Computed values

Crystal, Symmetry, System, Functional, Remark, Result
WSi2, I4/mmm, substitutional Ag impurity at the W site (AgW), optB86b-vdW on r2SCAN geometries, not checked against measurements; may not be converged with the cell's size, solution energy (against bulk Ag and bulk W) 3.72 eV
interstitial Zn in OSG (SiCOH) (a quarter of bridging linkages CH2), -, "charge +1, Fermi level at mid-gap, mean over cells' lowest sites", PBEsol on r2SCAN geometries, not checked against measurements; the glass is a bond-switching model, solution energy (against bulk Zn) 2.89 eV; solution energy (against a free Zn atom) 1.31 eV